Simulation summary

Q: What does HISS give for W on Hf's site in monoclinic HfO2 (P21/c) (net spin 1 μB at charge +1 and 2 μB at charge 0) (remark: such values missed their lab check)?
A: The Franck–Condon shift dFC in charge state +1, from the geometry of charge state 0 is 1.04 eV, the Huang-Rhys parameter for charge state +1, from the relaxed geometry of charge state 0 is 19, the effective harmonic phonon energy of the q = +1 potential energy curve in the +1/0 configuration coordinate diagram is 48 meV, the Franck–Condon shift dFC in charge state 0, from the geometry of charge state +1 is 1.08 eV, the Huang-Rhys parameter for charge state 0, from the relaxed geometry of charge state +1 is 20 and the effective harmonic phonon energy of the q = 0 potential energy curve in the +1/0 configuration coordinate diagram is 47 meV.